Calculated properties

Task: estimate the GGA-PBEsol result for a two-dimensional crystal of chromium ditelluride (CrTe2) (uniaxial strain εxx = +1.6%, x ∥ shortest lattice vector).
Answer: DOS within ~0.2 eV of EF 0.629 states/eV per atom, spin polarization near the Fermi level 70.48 %, maximum atom-resolved spin moment 2.470 μ_B, strain energy 1.001 meV/atom and 2D uniaxial stress σ (positive in tension) 0.676 N/m

Q: What does HSEsol give for C2 Hf1 Si1 [P63mc, No. 186] (under 6 GPa)?
A: The calculated band gap Eg is 1.72 eV.

Task: estimate the rVV10 result for Br1 Mn1 N1 [P-6m2, No. 187] (remark: not the ground state).
Answer: mass density 4.377 g/cm³, average nearest-neighbor distance 2.129 Å, cell parameter a 3.534 Å, cell parameter along the c axis 10.45 Å and mean distance between the Mn site and its first-shell neighbors 2.784 Å

Q: What does r²SCAN give for ordered Cd0.5Hg0.5Te [P3m1, No. 156] (-2% uniaxial strain parallel to [11-20])?
A: The lowest zone-center optical phonon frequency (negative if imaginary) is 21.60 cm⁻¹.